DFT results

Calculations on a neutral hydrogen interstitial defect in trigonal nickel rhodium fluoride (NiRhF₆) (space group P312) (calculated in a cell of 24 atoms) with HLE17 yield a total spin moment m_s of the cell of 7.998 μ_B and a maximum atom-resolved spin moment of 1.721 μ_B. With r2SCAN+rVV10, we obtain for a sulfur dopant on a fluorine site (site 4 of 5) in monoclinic sodium zirconium vanadium fluoride (NaZr₂VF₁₁) (space group C2/m) (on 1 of 22 sublattice sites) a total spin moment m_s of the cell of 5 μ_B and a maximum atom-resolved spin moment of 2.043 μ_B. Calculations on a germanium dopant on an arsenic site (site 3 of 4) in trigonal AlIn₂PAs₂ (space group P3m1) (on 1 of 16 sublattice sites) with PBEsol (remark: doubtful: the moment doesn't fit the electron count, so bands are partly filled on this k-mesh) yield a total spin moment m_s of the cell of 0.556 μ_B and a maximum atom-resolved spin moment of 0.092 μ_B. With PBEsol+SOC, we obtain for a zinc dopant on a thallium site (site 1 of 2) in rhombohedral rubidium scandium thallium chloride (RbScTl₂Cl₆) (space group R3) (25% Zn doping) a total spin moment m_s of the cell of 1 μ_B, a maximum atom-resolved spin moment of 0.304 μ_B and a magnitude of the largest atomic orbital magnetic moment of 0.000 μ_B. Calculations on a neutral magnesium-on-aluminum antisite in rhombohedral magnesium lutetium aluminum oxide (MgLuAlO₄) (space group R3m) (calculated in a cell of 28 atoms) with HLE17 yield a total spin moment m_s of the cell of 1 μ_B and a maximum atom-resolved spin moment of 0.134 μ_B. With r2SCAN+D3(BJ), we obtain for an aluminum dopant on a zinc site in hexagonal potassium zinc antimonide (KZnSb) (space group P6̄m2) (on 1 of 8 sublattice sites) (remark: doubtful: the moment doesn't fit the electron count, so bands are partly filled on this k-mesh) a total spin moment m_s of the cell of 0.778 μ_B and a maximum atom-resolved spin moment of 0.135 μ_B. Calculations on Ir substituting for Ag in AgCu2PS4 (space group Pmn21) (1 in 4) with MS2 yield a total spin moment m_s of the cell of 2 μ_B and a maximum atom-resolved spin moment of 0.902 μ_B. With r2SCAN, we obtain for an antimony dopant on a silicon site in monoclinic TiZnSiO₅ (space group Cc) (on 1 of 4 sublattice sites) a total spin moment m_s of the cell of 1 μ_B and a maximum atom-resolved spin moment of 0.161 μ_B. Calculations on a germanium dopant on an oxygen site in scheelite-type VLuO₄ (on 1 of 16 sublattice sites) with WC yield a total spin moment m_s of the cell of 2 μ_B. Calculations on a manganese dopant on a ruthenium site in cubic intermetallic RuPd₇ (space group Fm3̄m) (on 1 of 4 sublattice sites) with PBEsol (remark: doubtful) yield a total spin moment m_s of the cell of 1.478 μ_B. With r2SCAN+rVV10, we obtain for a neutral O vacancy (4-fold site) in BaMnS2O8 (space group R-3) (36-atom cell) a total spin moment m_s of the cell of 15 μ_B and a maximum atom-resolved spin moment of 4.458 μ_B. Calculations on P substituting for S in FeSeS (space group P21/c) (1 in 8) with SCAN+rVV10 yield a total spin moment m_s of the cell of 1 μ_B and a maximum atom-resolved spin moment of 0.524 μ_B. With r2SCAN+rVV10, we obtain for a bismuth dopant on a selenium site (site 2 of 2) in orthorhombic MoSeTe (space group Imm2) (on 1 of 8 sublattice sites) (remark: doubtful: the moment doesn't fit the electron count, so bands are partly filled on this k-mesh) a total spin moment m_s of the cell of 0.875 μ_B and a maximum atom-resolved spin moment of 0.177 μ_B. With r2SCAN, we obtain for Ni substituting for Zn in MgCdZn2O4 (space group Amm2) (1 in 8) a total spin moment m_s of the cell of 2 μ_B and a maximum atom-resolved spin moment of 1.653 μ_B. With r2SCAN, we obtain for a silicon dopant on a nitrogen site (site 2 of 6) in monoclinic indium gallium aluminum nitride (In₂GaAl₃N₆) (space group Pm) (4.17% Si doping) a total spin moment m_s of the cell of 1 μ_B and a maximum atom-resolved spin moment of 0.218 μ_B. Calculations on a neutral hydrogen interstitial defect in monoclinic KRbI₂O₆ (space group Pm) (calculated in a cell of 30 atoms) with AM05 yield a total spin moment m_s of the cell of 1 μ_B and a maximum atom-resolved spin moment of 0.663 μ_B. Calculations on an antimony dopant on a selenium site (site 1 of 3) in monoclinic beryllium zinc selenide (Be₂ZnSe₃) (space group Cc) (on 1 of 18 sublattice sites) with PBEsol (remark: doubtful: the moment doesn't fit the electron count, so bands are partly filled on this k-mesh) yield a total spin moment m_s of the cell of 0.889 μ_B and a maximum atom-resolved spin moment of 0.180 μ_B. Calculations on Ta substituting for Cu in delafossite CuAlO2 (space group R-3m) (25% Ta) with r2SCAN+D3(BJ)-ATM yield a total spin moment m_s of the cell of 1.968 μ_B and a maximum atom-resolved spin moment of 0.555 μ_B. With r2SCAN, we obtain for a neutral vacant bromine site in orthorhombic CsI₂Br (space group Pnma) (calculated in a cell of 32 atoms) a total spin moment m_s of the cell of 1 μ_B and a maximum atom-resolved spin moment of 0.458 μ_B. With LDA, we obtain for a neutral vacant gallium site (site 2 of 2) in orthorhombic indium gallium nitride (In₂Ga₃N₅) (space group Imm2) (calculated in a cell of 30 atoms) (remark: doubtful: the moment doesn't fit the electron count, so bands are partly filled on this k-mesh) a total spin moment m_s of the cell of 2.83 μ_B and a maximum atom-resolved spin moment of 0.471 μ_B. With r2SCAN, we obtain for Ag substituting for W in SrWO4 (space group C2/c) (1 in 4) a total spin moment m_s of the cell of 3 μ_B and a maximum atom-resolved spin moment of 0.871 μ_B. With r2SCAN+rVV10, we obtain for a neutral Y vacancy (7-fold site) in Y2MnS4 (space group Cmc21) (28-atom cell) (remark: not the ground state) a total spin moment m_s of the cell of 17 μ_B and a maximum atom-resolved spin moment of 4.404 μ_B. With r2SCAN+D3(BJ), we obtain for a germanium dopant on a gallium site in orthorhombic GaLaOSe₂ (space group Pca2₁) (on 1 of 8 sublattice sites) a total spin moment m_s of the cell of 1 μ_B and a maximum atom-resolved spin moment of 0.172 μ_B. With PBEsol, we obtain for a chromium dopant on a ruthenium site in trigonal RuLaSbO₆ (space group P312) (on 1 of 6 sublattice sites) (remark: doubtful: the moment doesn't fit the electron count, so bands are partly filled on this k-mesh) a total spin moment m_s of the cell of 13.36 μ_B and a maximum atom-resolved spin moment of 2.237 μ_B.